RhH(CO)2(a) → RhH(CO)(a) + CO(a) on the rhodium (111) surface by harmonic transition-state theory on RPBE//rev-vdW-DF2 → log10 of the rate constant of the forward reaction in s⁻¹ at 200 °C 12.0, log10 of the rate constant of the forward reaction in s⁻¹ at 300 °C 12.2, log10 of the rate constant of the forward reaction in s⁻¹ at 400 °C 12.4, lg(k_rev/s⁻¹) at 300 °C, site-normalised, unit coverages 12.4
the reaction SiF2I2* → SiF2I* + I* on Co/Si-terminated CoSi(100) by harmonic transition-state theory on r2SCAN+rVV10//rev-vdW-DF2 (remark: the same calculation in rev-vdW-DF2 missed its lab check on barriers; the slab's lower magnetic state isn't used) → log10 of the rate constant of the forward reaction in s⁻¹ at 200 °C 11.1, log10 of the rate constant of the forward reaction in s⁻¹ at 300 °C 11.4, log10 of the rate constant of the forward reaction in s⁻¹ at 400 °C 11.6, lg(k_rev/s⁻¹) at 300 °C, site-normalised, unit coverages -2.7, log10 of the reaction probability per gas-surface collision at 300 °C 0.0
CH2C(O)CC(CH)O(a) → CH2C(O)CCO(a) + CH(a) on the iridium (211) surface by harmonic transition-state theory on rev-vdW-DF2 (remark: this method missed its lab check on barriers) → log10 of the rate constant of the forward reaction in s⁻¹ at 200 °C 0.4, log10 of the rate constant of the forward reaction in s⁻¹ at 300 °C 2.8, log10 of the rate constant of the forward reaction in s⁻¹ at 400 °C 4.5, lg(k_rev/s⁻¹) at 300 °C, site-normalised, unit coverages 0.9
dissociation of adsorbed CH3C(CH3)CH3 into adsorbed CH3C(CH2)CH3 and H on Ru(0001) by harmonic transition-state theory on r2SCAN+rVV10//rev-vdW-DF2 (remark: the same calculation in rev-vdW-DF2 missed its lab check on barriers; the saddle is mainly another motion than the bond's breaking) → log10 of the rate constant of the forward reaction in s⁻¹ at 200 °C 9.2, log10 of the rate constant of the forward reaction in s⁻¹ at 300 °C 9.9, log10 of the rate constant of the forward reaction in s⁻¹ at 400 °C 10.3, lg(k_rev/s⁻¹) at 300 °C, site-normalised, unit coverages 1.5
reaction Mo(N(CH3)2)4* + H* → Mo(N(CH3)2)3* + HN(CH3)2* on Si-terminated Mo3Si(110) by harmonic transition-state theory on rev-vdW-DF2 (remark: this method missed its lab check on barriers; an adsorbed state has a lower form, perhaps behind a barrier; the program warned about an electronic state; only an estimate, as no saddle converged) → log10 of the forward rate constant in s⁻¹ at 200 °C, per site at unit coverages 2.8, log10 of the forward rate constant in s⁻¹ at 300 °C, per site at unit coverages 4.8, log10 of the forward rate constant in s⁻¹ at 400 °C, per site at unit coverages 6.1
H2* + Cl* → HCl* + H* on an Al/Rh-terminated RhAl(110) slab by harmonic transition-state theory on r2SCAN+rVV10//rev-vdW-DF2 (remark: the same calculation in rev-vdW-DF2 missed its lab check on barriers) → log10 of the forward rate constant in s⁻¹ at 200 °C, per site at unit coverages -2.3, log10 of the forward rate constant in s⁻¹ at 300 °C, per site at unit coverages 0.4, log10 of the forward rate constant in s⁻¹ at 400 °C, per site at unit coverages 2.3, lg(k_rev/s⁻¹) at 300 °C, site-normalised, unit coverages 10.1
reaction CH3NH* → CH2NH* + H* on Si-terminated ZrSi2(021) (axes c < a < b) by harmonic transition-state theory on RPBE//rev-vdW-DF2 → log10 of the rate constant of the forward reaction in s⁻¹ at 200 °C -2.4, log10 of the rate constant of the forward reaction in s⁻¹ at 300 °C 0.2, log10 of the rate constant of the forward reaction in s⁻¹ at 400 °C 2.1, lg(k_rev/s⁻¹) at 300 °C, site-normalised, unit coverages 5.4
reaction Ta(N(CH3)2)4N* → Ta(N(CH3)2)3N* + N(CH3)2* on N-terminated ε-TaN(10-11) by harmonic transition-state theory on optB88-vdW//rev-vdW-DF2 (remark: the same calculation in rev-vdW-DF2 missed its lab check on barriers; no saddle, as the path falls straight to the products) → log10 of the rate constant of the forward reaction in s⁻¹ at 200 °C 13.0, log10 of the rate constant of the forward reaction in s⁻¹ at 300 °C 13.1, log10 of the rate constant of the forward reaction in s⁻¹ at 400 °C 13.1, lg(k_rev/s⁻¹) at 300 °C, site-normalised, unit coverages -6.0
reaction CF3C(O)2CHC(CF3)O* → hfac* + O* on Cu(111), hfac: hexafluoroacetylacetonate by harmonic transition-state theory on r2SCAN+rVV10//rev-vdW-DF2 (remark: the same calculation in rev-vdW-DF2 missed its lab check on barriers) → log10 of the rate constant of the forward reaction in s⁻¹ at 200 °C 8.6, log10 of the rate constant of the forward reaction in s⁻¹ at 300 °C 9.5, log10 of the rate constant of the forward reaction in s⁻¹ at 400 °C 10.1, lg(k_rev/s⁻¹) at 300 °C, site-normalised, unit coverages 10.0
the reaction SiHI2* → SiHI* + I* on Si-terminated PtSi(011) (axes b < a < c) by harmonic transition-state theory on rev-vdW-DF2 (remark: this method missed its lab check on barriers; the saddle has no imaginary mode on a rigid slab) → log10 of the rate constant of the forward reaction in s⁻¹ at 200 °C 10.9, log10 of the rate constant of the forward reaction in s⁻¹ at 300 °C 11.2, log10 of the rate constant of the forward reaction in s⁻¹ at 400 °C 11.4, lg(k_rev/s⁻¹) at 300 °C, site-normalised, unit coverages 7.4
the reaction cyclo[CH(CH3)CH2CH2CH2CH2]* → cyclo[C(CH3)CH2CH2CH2CH2]* + H* on Al/Sc-terminated Al3Sc(111) by harmonic transition-state theory on rev-vdW-DF2 (remark: this method missed its lab check on barriers) → log10 of the rate constant of the forward reaction in s⁻¹ at 200 °C 1.6, log10 of the rate constant of the forward reaction in s⁻¹ at 300 °C 3.4, log10 of the rate constant of the forward reaction in s⁻¹ at 400 °C 4.6, lg(k_rev/s⁻¹) at 300 °C, site-normalised, unit coverages 6.8, log10 of the reaction probability per gas-surface collision at 300 °C -8.4
H-H bond scission in adsorbed H2 to give 2 H* on Mo(111) by harmonic transition-state theory on r2SCAN+rVV10//rev-vdW-DF2 (remark: the same calculation in rev-vdW-DF2 missed its lab check on barriers) → log10 of the rate constant of the forward reaction in s⁻¹ at 200 °C 12.9, log10 of the rate constant of the forward reaction in s⁻¹ at 300 °C 12.9, log10 of the rate constant of the forward reaction in s⁻¹ at 400 °C 12.9, lg(k_rev/s⁻¹) at 300 °C, site-normalised, unit coverages 3.6, log10 of the reaction probability per gas-surface collision at 300 °C -0.1
transfer of one chlorine atom from adsorbed Mo(NH3)Cl3 to the Mo/N-terminated β-Mo2N(001) surface to leave adsorbed Mo(NH3)Cl2 by harmonic transition-state theory on rev-vdW-DF2 (remark: this method missed its lab check on barriers) → log10 of the rate constant of the forward reaction in s⁻¹ at 200 °C 12.3, log10 of the rate constant of the forward reaction in s⁻¹ at 300 °C 12.3, log10 of the rate constant of the forward reaction in s⁻¹ at 400 °C 12.4, lg(k_rev/s⁻¹) at 300 °C, site-normalised, unit coverages 10.0
surface reaction CNC(CH3)NC* + O* ⟶ CNC(CH2)NC* + OH* on the Co(0001) slab by harmonic transition-state theory on r2SCAN+rVV10//rev-vdW-DF2 (remark: the same calculation in rev-vdW-DF2 missed its lab check on barriers) → log10 of the forward rate constant in s⁻¹ at 200 °C, per site at unit coverages -0.3, log10 of the forward rate constant in s⁻¹ at 300 °C, per site at unit coverages 1.8, log10 of the forward rate constant in s⁻¹ at 400 °C, per site at unit coverages 3.2, lg(k_rev/s⁻¹) at 300 °C, site-normalised, unit coverages 8.0
reaction AlH(N(CH3)3)* → Al(N(CH3)3)* + H* on Al-terminated Al3Ti(110) by harmonic transition-state theory on optB88-vdW//rev-vdW-DF2 (remark: the same calculation in rev-vdW-DF2 missed its lab check on barriers; the saddle has no imaginary mode on a rigid slab) → log10 of the rate constant of the forward reaction in s⁻¹ at 200 °C 7.6, log10 of the rate constant of the forward reaction in s⁻¹ at 300 °C 8.5, log10 of the rate constant of the forward reaction in s⁻¹ at 400 °C 9.1, lg(k_rev/s⁻¹) at 300 °C, site-normalised, unit coverages 10.0
CHNH2(a) → NH2(a) + CH(a) at the Al-terminated RuAl(100) surface by harmonic transition-state theory on r2SCAN+rVV10//rev-vdW-DF2 (remark: the same calculation in rev-vdW-DF2 missed its lab check on barriers) → log10 of the rate constant of the forward reaction in s⁻¹ at 200 °C 6.8, log10 of the rate constant of the forward reaction in s⁻¹ at 300 °C 8.0, log10 of the rate constant of the forward reaction in s⁻¹ at 400 °C 8.8, lg(k_rev/s⁻¹) at 300 °C, site-normalised, unit coverages 0.7
the reaction CH3NC(CH3)NC* + O* → CH2NC(CH3)NC* + OH* on Ni(111) by harmonic transition-state theory on RPBE//rev-vdW-DF2 → log10 of the forward rate constant in s⁻¹ at 200 °C, per site at unit coverages -0.4, log10 of the forward rate constant in s⁻¹ at 300 °C, per site at unit coverages 1.8, log10 of the forward rate constant in s⁻¹ at 400 °C, per site at unit coverages 3.3, lg(k_rev/s⁻¹) at 300 °C, site-normalised, unit coverages 6.1
SiF(CH3)2(a) → SiFCH3(a) + CH3(a) on the tungsten (110) surface by harmonic transition-state theory on optB88-vdW//rev-vdW-DF2 (remark: the same calculation in rev-vdW-DF2 missed its lab check on barriers) → log10 of the rate constant of the forward reaction in s⁻¹ at 200 °C 6.9, log10 of the rate constant of the forward reaction in s⁻¹ at 300 °C 7.9, log10 of the rate constant of the forward reaction in s⁻¹ at 400 °C 8.7, lg(k_rev/s⁻¹) at 300 °C, site-normalised, unit coverages 4.6
elementary step SiH2CH3* → CH3* + SiH2* on NiSi(111) with mixed Ni/Si termination by harmonic transition-state theory on optB88-vdW//rev-vdW-DF2 (remark: the same calculation in rev-vdW-DF2 missed its lab check on barriers) → log10 of the rate constant of the forward reaction in s⁻¹ at 200 °C 1.9, log10 of the rate constant of the forward reaction in s⁻¹ at 300 °C 3.7, log10 of the rate constant of the forward reaction in s⁻¹ at 400 °C 5.0, lg(k_rev/s⁻¹) at 300 °C, site-normalised, unit coverages 0.5
the reaction MoCl* + H* → Mo* + HCl* on Si-terminated tetragonal MoSi2(112) by harmonic transition-state theory on RPBE//rev-vdW-DF2 (remark: no saddle was found on the path) → log10 of the forward rate constant in s⁻¹ at 200 °C, per site at unit coverages -11.0, log10 of the forward rate constant in s⁻¹ at 300 °C, per site at unit coverages -6.5, log10 of the forward rate constant in s⁻¹ at 400 °C, per site at unit coverages -3.3, lg(k_rev/s⁻¹) at 300 °C, site-normalised, unit coverages 13.1
the reaction SiN* → N* + Si* on Si-terminated NiSi2(111) by harmonic transition-state theory on rev-vdW-DF2 (remark: this method missed its lab check on barriers; the surface itself rearranges) → log10 of the rate constant of the forward reaction in s⁻¹ at 200 °C 1.1, log10 of the rate constant of the forward reaction in s⁻¹ at 300 °C 3.1, log10 of the rate constant of the forward reaction in s⁻¹ at 400 °C 4.5, lg(k_rev/s⁻¹) at 300 °C, site-normalised, unit coverages 9.5
the reaction CH3C(O)CHCC* → CH2C(O)CHCC* + H* on Si-terminated CoSi2(111) by harmonic transition-state theory on r2SCAN+rVV10//rev-vdW-DF2 (remark: the same calculation in rev-vdW-DF2 missed its lab check on barriers; the surface itself rearranges) → log10 of the rate constant of the forward reaction in s⁻¹ at 200 °C 0.7, log10 of the rate constant of the forward reaction in s⁻¹ at 300 °C 2.8, log10 of the rate constant of the forward reaction in s⁻¹ at 400 °C 4.2
elementary step CH3C(C)CH* → CH3CC* + CH* on NiAl(110) with mixed Al/Ni termination by harmonic transition-state theory on rev-vdW-DF2 (remark: this method missed its lab check on barriers) → log10 of the rate constant of the forward reaction in s⁻¹ at 200 °C 1.6, log10 of the rate constant of the forward reaction in s⁻¹ at 300 °C 3.6, log10 of the rate constant of the forward reaction in s⁻¹ at 400 °C 5.1, lg(k_rev/s⁻¹) at 300 °C, site-normalised, unit coverages 3.9
reaction of adsorbed Si3H8 with adsorbed Br to form adsorbed SiH3SiH2SiH2 and adsorbed HBr on the Si-terminated (10-12) facet of NbSi2 by harmonic transition-state theory on rev-vdW-DF2 (remark: this method missed its lab check on barriers; only an estimate, as no saddle converged) → log10 of the forward rate constant in s⁻¹ at 200 °C, per site at unit coverages -1.6, log10 of the forward rate constant in s⁻¹ at 300 °C, per site at unit coverages 1.1, log10 of the forward rate constant in s⁻¹ at 400 °C, per site at unit coverages 3.1, lg(k_rev/s⁻¹) at 300 °C, site-normalised, unit coverages 8.9
CH3CO* → CH3C* + O* on Ru/Si-terminated RuSi(110) with the CsCl structure by harmonic transition-state theory on RPBE//rev-vdW-DF2 → log10 of the rate constant of the forward reaction in s⁻¹ at 200 °C -3.6, log10 of the rate constant of the forward reaction in s⁻¹ at 300 °C -0.9, log10 of the rate constant of the forward reaction in s⁻¹ at 400 °C 1.0, lg(k_rev/s⁻¹) at 300 °C, site-normalised, unit coverages 1.3
the reaction CH3CH* → CH3C* + H* on Si-terminated TaSi2(10-12) by harmonic transition-state theory on RPBE//rev-vdW-DF2 → log10 of the rate constant of the forward reaction in s⁻¹ at 200 °C 7.7, log10 of the rate constant of the forward reaction in s⁻¹ at 300 °C 8.7, log10 of the rate constant of the forward reaction in s⁻¹ at 400 °C 9.3, lg(k_rev/s⁻¹) at 300 °C, site-normalised, unit coverages 7.6
elementary step SiBr2* + * → SiBr* + Br* on C54-TiSi2(111) with Si termination by harmonic transition-state theory on rev-vdW-DF2 (remark: this method missed its lab check on barriers) → log10 of the rate constant of the forward reaction in s⁻¹ at 200 °C 7.5, log10 of the rate constant of the forward reaction in s⁻¹ at 300 °C 8.4, log10 of the rate constant of the forward reaction in s⁻¹ at 400 °C 9.1, lg(k_rev/s⁻¹) at 300 °C, site-normalised, unit coverages 8.2, log10 of the reaction probability per gas-surface collision at 300 °C 0.0